When the Li_Ga–Mn_Ga pair in wurtzite gallium mononitride (most favourable atomic arrangement for each defect charge) is calculated with r²SCAN (remark: not checked against measurements), the lowest eigenvalue of the elastic dipole tensor in charge state 0 (positive for lattice expansion) is -2.7 eV, the median of the three elastic dipole tensor eigenvalues for the defect with charge 0 (positive when the crystal tends to expand) is -1.1 eV and the maximum eigenvalue of the elastic dipole tensor P_ij for q = 0 (positive = expansive) is 0.0 eV.

When NH3 on (0001)-oriented ruthenium with a preadsorbed MeCp density of 1.9 × 10¹⁴ cm⁻² (periodic surface cell of 1.59 square nanometres) is calculated with optB88-vdW//rev-vdW-DF2 (remark: the same calculation in rev-vdW-DF2 missed its lab check on clean surfaces), the ΔE_ads (negative for stable adsorption) is -0.85 eV.

We ran harmonic transition-state theory on r²SCAN+rVV10//rev-vdW-DF2 on the reaction Rh(cyclo[CCHCHCHCH])(CH2CHCHCH2)* → Rh(CH2CHCHCH2)* + cyclo[CCHCHCHCH]* on Rh(100) (remark: the same calculation in rev-vdW-DF2 missed its lab check on barriers) and found that its base-10 logarithm of the per-site reverse rate constant in s⁻¹ at 300 °C and unit coverages is 11.9.

When NH2 on the bare (001) surface of anatase TiO2 (non-dissociative adsorption, θ = 0.78 nm⁻²) is calculated with ωB97M-V//r²SCAN+rVV10 (remark: not checked against measurements; the real surface's reconstruction is left out; the surface is metastable, as it has a lower form; a bond of the surface opens), the binding energy to the surface (negative if bound) is -1.51 eV.

When the C_O–C_O pair in sapphire (aluminum(III) oxide) (C1 geometry, q = +1) is calculated with HSE06 at r²SCAN's lattice, the length of the defect's C-C bond is 1.321 Å.

When adsorbed SiI3N(CH3)2 on Si/Ti-terminated Ti5Si3(0001) is calculated with r²SCAN+rVV10//rev-vdW-DF2 (remark: the same calculation in rev-vdW-DF2 missed its lab check; run without spin, with rev-vdW-DF2's change with spin added; the program warned about an electronic state), the ΔE_ads (negative for stable adsorption) is -2.03 eV and the formation energy w.r.t. CH4(g), NH3(g), SiH4(g), HI(g) and H2(g) is -2.56 eV.

We ran HSE06 on Sc on Zr's site in monoclinic ZrO2 in P21/c (in its lowest form at each charge) (remark: not checked against measurements) and found that its lowest principal value of the force dipole tensor at defect charge q = -1, Fermi level at the top of the valence band (positive when it dilates the crystal) is -2.5 eV, its middle of the three eigenvalues of the elastic dipole P, charge state q = -1, Fermi level pinned at the VBM, P > 0 for expansion is -1.4 eV and its highest elastic dipole principal value for the defect with charge -1, Fermi level at the top of the valence band (expansion positive) is 2.6 eV.

When a freestanding (011)-oriented monoclinic Hf0.5Zr0.5O2 (P21/c) thin film with a thickness of 8 cation layers (Hf and Zr ordered on alternate planes, 1 peroxide-forming O added to each side of the 38 Å² slab cell) is calculated with r²SCAN+rVV10 (remark: not checked against measurements), the specific surface energy (mean of both faces, relative to the crystal and free O2 at 0 K) is 1.91 J/m2, the E − E_ref (ref.: bulk monoclinic P21/c with isolated O2 at 0 K) is 558.7 meV per cation, the reaction energy per O added to the bare film as a peroxide from O2 (negative if favourable) is 0.039 eV, the unsigned vacuum potential jump ΔV_vac between opposite faces is 0.14 eV and the ionisation potential shift relative to the clean slab (measured from the bulk valence band maximum, averaged over the two faces) is 1.24 eV.

When WF6 adsorbed on bare tetragonal SrTiO3(001), SrO-ended (coverage 0.83 per nm², intact) is calculated with r²SCAN+rVV10 (remark: not checked against measurements; the real surface's reconstruction is left out), the binding energy to the surface (negative if bound) is -4.57 eV.

We ran rev-vdW-DF2 on r²SCAN+rVV10 geometries on the reaction Se-Se + H2 → Se-H + H-Se of one molecule with one Se-Se bond in amorphous GeSe2 (at one 2.34 Å bond picked as typical, with the attacked Se bonded to 1 Se and 1 Ge, and the leaving Se to 1 Se and 1 Ge at an angle of 102° to the bond) (remark: barely checked against measurements; a learned potential made the glass; other bonds change too; probably about 0.2 eV too low, to judge by coupled cluster on molecules) and found that its E_TS (vs. free gas + empty glass) is 1.72 eV and its ΔE‡ relative to the molecule's lowest minimum beside the bond is 1.56 eV.

We ran RPBE//rev-vdW-DF2 on the bond-breaking step (CH3)3CNH2* → CH3C(CH2)(CH3)NH2* + hydrogen adatom on molybdenum (110) with a preadsorbed CO density of 10.7 nm⁻² (periodic surface cell of 1.12 square nanometres) (remark: it binds differently on the clean surface) and found that its TS energy shift, covered minus clean surface, gas-referenced is 2.70 eV.

When the reaction Al(CH3)2(Cp)* → Al(CH3)2* + (Cp)* on Al-terminated RuAl(100) is calculated with RPBE//rev-vdW-DF2 (remark: an adsorbate's ring lies on the surface, and has nearly left its metal), the transition-state energy relative to the adsorbed reactant is 0.13 eV.

When the ligand transfer F* + Si(CH3)4 → CH3* + SiF(CH3)3, which hands CH3 to a top Li atom (originally bonded to 5 F) on LiF(100) (in-plane supercell area: 1.18 nm2) is calculated with r²SCAN+rVV10, the d_C-Li (new bond, product) is 2.35 Å.

When Si dangling bond back-bonded to two N and one O near the Si4O5N2/Si(001) interface (4.1 Å into the amorphous Si4O5N2 from interface 1, total charge 0, reaction: Si-H + HCl → Si-Cl + H2) is calculated with HISS (remark: one path at one site in one model; not checked against measurements), the forward energy barrier is 0.79 eV, the reverse barrier is 0.68 eV and the ΔE = E_final − E_initial is 0.11 eV.

We ran optB88-vdW on rev-vdW-DF2 geometries on an ordered monolayer of the sulfonic acid C4H10O3S (R-SO3H → RSO3* + ½ H2, R = butyl) on unmodified silver (111) (molecular coverage 3.47 nm⁻², 1 per periodic cell) (remark: not checked against measurements) and found that its energy change per molecule on reaction of the gas with the uncoated surface (negative if energy is released) is -1.30 eV.

We ran r²SCAN on the Mg_In defect in indium aluminum phosphide InAlP2 in P-4m2 and found that its unpaired electron count at charge 0 is 1, its unpaired electron count at charge -1 is 0.0 and its Mg local moment for q = 0 (PAW sphere) is 0.01 μB.

We ran rev-vdW-DF2 on the reaction Cu(Me-amd)* → Cu(CH3NC(CH3)NCH2)* + H* on Al-terminated θ-CuAl2(001) precovered with 16.4 H per nm² (1.46 nm² cell, Me-amd: N,N'-dimethylacetamidinate) (remark: this method missed its lab check on clean surfaces' barriers; the barrier may be too high, as the path starts above the reactants' lowest state; the surface itself rearranges; the layer rearranges into a higher form than its reference, and a lower one may exist; the search may have missed a lower arrangement of the layer; may include a further rebuilding of the surface) and found that its transition-state energy relative to the gas-phase reactant is -3.05 eV and its TS energy shift, covered minus clean surface, gas-referenced is 0.69 eV.

When a surface W atom (bonded to 10 W, and to O of the adsorbate; level with the adsorbate-free surface's top heavy atom; one of 3 alike) beside intact adsorbed OH on W(110) (clean surface) (θ = 0.88 nm⁻²) is calculated with r²SCAN ΔSCF on r²SCAN+rVV10 geometries (remark: its lab check passed, but had no case like this), the W 4f7/2 BE (vs. E_F, one-point calibration to experiment) is 31.36 eV, the W 4f7/2 core-level shift with respect to the substrate line is -0.03 eV, the initial-state W 4f7/2 chemical shift referenced to the substrate signal is 0.17 eV and the core-hole screening contribution to the W 4f7/2 BE shift relative to the substrate signal is -0.20 eV.

When ZrO2 (Pca2₁) doped with Sn at 6.25% of the cation sublattice ((001) layer biaxially strained by +2%, one Zr30Sn2O64 quasirandom cell, no configurational averaging) is calculated with r²SCAN+rVV10, the average Born effective charge of Sn is 4.52 e, the average Born effective charge of Zr is 5.36 e and the average Born effective charge of O is -2.65 e.

We ran DD-PBE0 on HSE06 geometries on Ag on Ga's site in β-Ga2O3 in C2/m (charge 0, spin 1, on the Ga site with 6 O at a mean 2.00 Å, about Cs symmetry, nucleus: Ag with 6 O at 2.08 to 2.18 Å, part of the defect and with the most spin) (remark: transition-metal guests' couplings missed their lab check; the orbital term is left out, and may be large) and found that its axial component b of the ¹⁰⁷Ag hyperfine tensor (A_∥ = A_iso + 2b) is 3.03 MHz.

When an O atom (bonded to 1 In, 1 Ga and 1 Zn; 2.83 Å from the defect) at an O vacancy with one H 2.2 Å away (charge -1; as H on metal; the missing O was bonded to 2 Ga and 1 Zn; the metals nearest to the vacant site are Ga at 1.6 Å, Ga at 1.6 Å, Zn at 2.1 Å, Ga at 3.2 Å and Zn at 3.4 Å) in InGaZnO4 (amorphous, quench rate = 3 K/ps) is calculated with HSE06 on r²SCAN geometries (remark: such values missed their lab check; a learned potential made the glass; metals trap two of the electrons, and in HSE06 such forms are almost never as stable as charge +1), the oxygen-17 quadrupolar coupling C_Q is -4.97 MHz.

When the gas-phase insertion pathway from Pt(CH3)2(CO)2 + SiF2 to Pt(SiF2CH3)(CH3)(CO)2 is calculated with r²SCAN-D4//ωB97X-D3(BJ) (remark: the same calculation in ωB97M-V missed its lab check on activation energies), the ΔH‡(298 K) relative to separated reactants on the singlet surface is -24.7 kJ mol⁻¹.

When a Si dangling bond with three N back-bonds where P replaces the Si, near the Si3N4/GaN interface on the polar faces (a-Si3N4/GaN(000-1) N-face, interface 2, 5.1 Å into the a-Si3N4) is calculated with HISS (remark: one site in one model; a metastable level in HSE06; the same calculation in HSE06 missed its lab check), the trap energy E_T − E_V for the +1/0 transition, with respect to the GaN valence band is 1.30 eV.

We ran binary-encounter-Bethe (BEB) theory on G0W0 levels//ωB97X-D3(BJ) on gaseous MoF(NH2) (name: amidofluoromolybdenum) (remark: not checked against measurements) and found that its total cross section for ionization by electron impact at 10 eV is 0.399 Å², its total cross section for ionization by electron impact at 12 eV is 1.12 Å², its total cross section for ionization by electron impact at 15 eV is 2.32 Å², its total cross section for ionization by electron impact at 20 eV is 4.42 Å², its total cross section for ionization by electron impact at 30 eV is 7.12 Å² and its total cross section for ionization by electron impact at 50 eV is 9.32 Å².